compound  system  functional  remark  result
bare (110) face of tungsten  reaction [C4H9S]* + MoCl5 → Cl* + [C4H9S]MoCl4 at a full inhibitor layer of butanethiol (bound by BuSH → C4H9S* + ½ H2; 6.1 per nm²), 1.48 nm² cell, gas at 10 Pa  transition-state theory on r2SCAN+rVV10  not checked against measurements; each molecule is taken to wait as the bound ion; from a constrained structure, not a true saddle; other bonds change too; the adsorbed precursor is ionized, so this holds only at about one per cell; the separated products may be too high; the top may be a constrained point on the way into the layer; with estimated vibrations  log10 of the net rate per site in s⁻¹ at 250 °C, ignoring competing reactions -14.2; log10 of the net rate per site in s⁻¹ at 400 °C, ignoring competing reactions -10.1; log10 of the net rate per site in s⁻¹ at 550 °C, ignoring competing reactions -8.5
amorphous HfO$_2$ with 6.7×10¹⁴ OH/cm²  reaction O-H* + GaMe3 → O-GaMe2* + CH4 (GaMe3 = trimethylgallium) at a full inhibitor layer of butanethiol (bound by BuSH + OH* → C4H9S* + H2O; 3.3 per nm²), less one molecule per cell,, 1.19 nm² cell, gas at 10 Pa  transition-state theory on ωB97M-V//r2SCAN+rVV10  not checked against measurements; one patch of a glass that a learned potential made; with estimated vibrations  log10 of the net rate per site in s⁻¹ at 150 °C, ignoring competing reactions -2.0; log10 of the net rate per site in s⁻¹ at 250 °C, ignoring competing reactions -2.0; log10 of the net rate per site in s⁻¹ at 350 °C, ignoring competing reactions -2.0
amorphous SiO2 with 4.1 OH per nm²  reaction [C8H17O3P]H* + HfCl4 → [C8H17O3P]HfCl3* + HCl at a full inhibitor layer of octylphosphonic acid (bound by OctPO3H2 + OH* → PC8H18O3* + H2O; 4.1 per nm²), 1.45 nm² cell, gas at 10 Pa  transition-state theory on r2SCAN+rVV10  not checked against measurements; a chelated product may be lower; a higher saddle may lie on the way; from a constrained structure, not a true saddle; one patch of a glass that a learned potential made; the separated products may be too high; the slab has a lower form; the top may be a constrained point on the way into the layer; with estimated vibrations  log10 of the net rate per site in s⁻¹ at 150 °C, ignoring competing reactions -2.3; log10 of the net rate per site in s⁻¹ at 250 °C, ignoring competing reactions -2.0; log10 of the net rate per site in s⁻¹ at 350 °C, ignoring competing reactions -1.7
bare (111) face of copper  reaction Ir(MeCp)(chd) → Ir(chd)* + MeCp* (Ir(MeCp)(chd) = (1,3-cyclohexadiene)(methylcyclopentadienyl)iridium) at a full inhibitor layer of aniline (bound by aniline → C6H6N* + ½ H2; 5.4 per nm²), less one molecule per cell,, 1.48 nm² cell, gas at 10 Pa  transition-state theory on rev-vdW-DF2//r2SCAN+rVV10  not checked against measurements; a surface atom is drawn up, over an unknown barrier; from a constrained structure, not a true saddle; the final products' energy is unknown; the inhibitors move aside, over an unknown barrier; with estimated vibrations  log10 of the net rate per site in s⁻¹ at 150 °C, ignoring competing reactions -32.4; log10 of the net rate per site in s⁻¹ at 250 °C, ignoring competing reactions -26.3; log10 of the net rate per site in s⁻¹ at 350 °C, ignoring competing reactions -22.2
bare TiN(100)  reaction [C5H7N2]* + Mo(CO)6 → [C5H7N2]Mo(CO)5* + CO at a full inhibitor layer of 1,3-dimethylimidazol-2-ylidene (bound by IMe → C5H7N2* + ½ H2; 3.4 per nm²), 1.78 nm² cell, gas at 10 Pa  transition-state theory on r2SCAN+rVV10  not checked against measurements; from a constrained structure, not a true saddle; its electronic state is in doubt; the adsorbed precursor is ionized, so this holds only at about one per cell; the final products' energy is unknown; with estimated vibrations  log10 of the net rate per site in s⁻¹ at 150 °C, ignoring competing reactions -31.9; log10 of the net rate per site in s⁻¹ at 250 °C, ignoring competing reactions -26.2; log10 of the net rate per site in s⁻¹ at 350 °C, ignoring competing reactions -22.2
bare (0001) face of ruthenium  reaction MeSO3H → CH3O3S* + H* (by C-H scission; MeSO3H = methanesulfonic acid), 1.01 nm² cell, gas at 10 Pa  transition-state theory on optB88-vdW//r2SCAN+rVV10  r2SCAN+rVV10 missed its lab check on sticking probabilities; a lower, reacted state exists; assumes that the H is carried off; with estimated vibrations  log10 of the net rate per site in s⁻¹ at 150 °C, ignoring competing reactions 2.9; log10 of the net rate per site in s⁻¹ at 250 °C, ignoring competing reactions 2.3; log10 of the net rate per site in s⁻¹ at 350 °C, ignoring competing reactions 1.9; log10 of the net rate per site in s⁻¹ at 450 °C, ignoring competing reactions 1.7